formula	space group	method	atomic volume [Å^3/atom]
CdHgS2	I-42d	DFT-PBEsol	25